Simulation summary

When Cu2Ta4O11 (space group C2/c) is calculated with r2SCAN+U, the share of the heat-carrying phonons' scattering that is by four-phonon collisions at 300 K by the Boltzmann equation in r2SCAN+U is 25.0 %.

We ran r2SCAN+U on Ra2FeWO6 (space group I4/mmm) (temperature: 300) and found that its share of the heat-carrying phonons' scattering that is by four-phonon collisions at 300 K by the Boltzmann equation in r2SCAN+U is 5.8 % and its free path beyond which half of the heat is carried at 300 K by the Boltzmann equation in r2SCAN+U is 35.2 nm.

When tetragonal NiCoO2 (space group P4/mmm) (temperature: 300, grain: 20) is calculated with r2SCAN+U, the share of the heat-carrying phonons' scattering that is by four-phonon collisions at 300 K by the Boltzmann equation in r2SCAN+U is 7.6 % and the free path beyond which half of the heat is carried at 300 K by the Boltzmann equation in r2SCAN+U is 70.9 nm.

When rhombohedral AlCrO3 (space group R3c) (temperature: 300) is calculated with r2SCAN+U, the share of the heat-carrying phonons' scattering that is by four-phonon collisions at 300 K by the Boltzmann equation in r2SCAN+U is 2.2 % and the free path beyond which half of the heat is carried at 300 K by the Boltzmann equation in r2SCAN+U is 80.8 nm.

When cubic Mn4B6O13 (space group I-43m) (temperature: 300, grain: 20) is calculated with r2SCAN+U, the share of the heat-carrying phonons' scattering that is by four-phonon collisions at 300 K by the Boltzmann equation in r2SCAN+U is 5.0 % and the free path beyond which half of the heat is carried at 300 K by the Boltzmann equation in r2SCAN+U is 135.4 nm.

We ran r2SCAN+U on Mn2TiO6 (space group P42/mnm) (temperature: 300) and found that its share of the heat-carrying phonons' scattering that is by four-phonon collisions at 300 K by the Boltzmann equation in r2SCAN+U is 3.9 % and its free path beyond which half of the heat is carried at 300 K by the Boltzmann equation in r2SCAN+U is 61.8 nm.

We ran r2SCAN+U on cubic lithium chromium oxide (space group Fd-3m) (temperature: 300, grain: 20) and found that its share of the heat-carrying phonons' scattering that is by four-phonon collisions at 300 K by the Boltzmann equation in r2SCAN+U is 9.7 % and its free path beyond which half of the heat is carried at 300 K by the Boltzmann equation in r2SCAN+U is 57.1 nm.

When rhombohedral MgVO2 (space group R-3m) (temperature: 300, grain: 20) is calculated with r2SCAN+U, the share of the heat-carrying phonons' scattering that is by four-phonon collisions at 300 K by the Boltzmann equation in r2SCAN+U is 7.9 % and the free path beyond which half of the heat is carried at 300 K by the Boltzmann equation in r2SCAN+U is 37.4 nm.

We ran r2SCAN+U on Fe2OF3 (space group Amm2) (temperature: 300, grain: 50) and found that its share of the heat-carrying phonons' scattering that is by four-phonon collisions at 300 K by the Boltzmann equation in r2SCAN+U is 11.5 %, its free path beyond which half of the heat is carried at 300 K by the Boltzmann equation in r2SCAN+U is 10.8 nm and its share of the lattice thermal conductivity in r2SCAN+U at 300 K that is left in grains of 50 nm is 74 %.

When NiAs2O6 (space group P-31m) (temperature: 300) is calculated with r2SCAN+U+rVV10, the share of the heat-carrying phonons' scattering that is by four-phonon collisions at 300 K by the Boltzmann equation in r2SCAN+U is 3.4 % and the free path beyond which half of the heat is carried at 300 K by the Boltzmann equation in r2SCAN+U is 64.5 nm.

We ran r2SCAN+U on triclinic V6Si2O13 (space group P-1) (temperature: 300) and found that its share of the heat-carrying phonons' scattering that is by four-phonon collisions at 300 K by the Boltzmann equation in r2SCAN+U is 4.5 % and its free path beyond which half of the heat is carried at 300 K by the Boltzmann equation in r2SCAN+U is 87.4 nm.

When hexagonal YCuO2 (space group P6_3/mmc) is calculated with r2SCAN+U, the share of the heat-carrying phonons' scattering that is by four-phonon collisions at 300 K by the Boltzmann equation in r2SCAN+U is 10.8 %.

When cubic V2SiO4 (space group Fd-3m) (temperature: 300) is calculated with r2SCAN+U, the share of the heat-carrying phonons' scattering that is by four-phonon collisions at 300 K by the Boltzmann equation in r2SCAN+U is 8.5 % and the free path beyond which half of the heat is carried at 300 K by the Boltzmann equation in r2SCAN+U is 90.4 nm.

When tetragonal manganese tetrafluoride (space group I4_1md) (temperature: 300) is calculated with r2SCAN+U, the share of the heat-carrying phonons' scattering that is by four-phonon collisions at 300 K by the Boltzmann equation in r2SCAN+U is 13.5 % and the free path beyond which half of the heat is carried at 300 K by the Boltzmann equation in r2SCAN+U is 29.6 nm.

We ran r2SCAN+U on rhombohedral Mg4VO5 (space group R-3m) (temperature: 300) and found that its share of the heat-carrying phonons' scattering that is by four-phonon collisions at 300 K by the Boltzmann equation in r2SCAN+U is 8.2 %, its free path beyond which half of the heat is carried at 300 K by the Boltzmann equation in r2SCAN+U is 25.3 nm and its rise in the lattice thermal conductivity in r2SCAN+U at 300 K with one isotope of each element is 9.3 %.

We ran r2SCAN+U on rhombohedral NiGe(BO3)2 (space group R-3) (temperature: 300) and found that its share of the heat-carrying phonons' scattering that is by four-phonon collisions at 300 K by the Boltzmann equation in r2SCAN+U is 3.0 % and its free path beyond which half of the heat is carried at 300 K by the Boltzmann equation in r2SCAN+U is 56.4 nm.

We ran r2SCAN+U on orthorhombic Pt2TiO6 (space group Pmn2_1) and found that its share of the heat-carrying phonons' scattering that is by four-phonon collisions at 300 K by the Boltzmann equation in r2SCAN+U is 7.0 %.

When NaCuO2 (space group P21/c) is calculated with r2SCAN+U, the share of the heat-carrying phonons' scattering that is by four-phonon collisions at 300 K by the Boltzmann equation in r2SCAN+U is 7.6 %.

When VClF2 (space group C2/m) (temperature: 300) is calculated with r2SCAN+U+rVV10, the share of the heat-carrying phonons' scattering that is by four-phonon collisions at 300 K by the Boltzmann equation in r2SCAN+U is 13.7 % and the free path beyond which half of the heat is carried at 300 K by the Boltzmann equation in r2SCAN+U is 11.2 nm.

We ran r2SCAN+U on rhombohedral Mg15NiO16 (space group R-3m) (temperature: 300) and found that its share of the heat-carrying phonons' scattering that is by four-phonon collisions at 300 K by the Boltzmann equation in r2SCAN+U is 9.9 %, its free path beyond which half of the heat is carried at 300 K by the Boltzmann equation in r2SCAN+U is 22.3 nm and its rise in the lattice thermal conductivity in r2SCAN+U at 300 K with one isotope of each element is 12.5 %.

We ran r2SCAN+U on triclinic Cs3NiO3 (space group P-1) (temperature: 300) and found that its share of the heat-carrying phonons' scattering that is by four-phonon collisions at 300 K by the Boltzmann equation in r2SCAN+U is 22.1 % and its free path beyond which half of the heat is carried at 300 K by the Boltzmann equation in r2SCAN+U is 5.8 nm.

When monoclinic Cu2Ta3NbO11 (space group P2_1) is calculated with r2SCAN+U, the share of the heat-carrying phonons' scattering that is by four-phonon collisions at 300 K by the Boltzmann equation in r2SCAN+U is 12.9 %.

When Cu3MoO6 (space group Pa-3) (temperature: 300) is calculated with r2SCAN+U, the share of the heat-carrying phonons' scattering that is by four-phonon collisions at 300 K by the Boltzmann equation in r2SCAN+U is 19.7 % and the free path beyond which half of the heat is carried at 300 K by the Boltzmann equation in r2SCAN+U is 49.7 nm.

When monoclinic Ca2Ni3O8 (space group C2/m) is calculated with r2SCAN+U, the share of the heat-carrying phonons' scattering that is by four-phonon collisions at 300 K by the Boltzmann equation in r2SCAN+U is 2.0 % and the rise in the lattice thermal conductivity in r2SCAN+U at 300 K with one isotope of each element is 2.0 %.